First-principles data

* diamond cubic silicon (No. 227), nearest-neighbor Te_Si–Te_Si pair, charge +1, spin 1/2, about C3v symmetry, nucleus: Te with 3 Si at 2.56 to 2.57 Å, part of the defect, 2.56 Å from the atom with the most spin: PBEsol on HSE06 geometries (remark: probably depends on the cell's size) N↑ − N↓ in the atom's Voronoi cell 0.030 electrons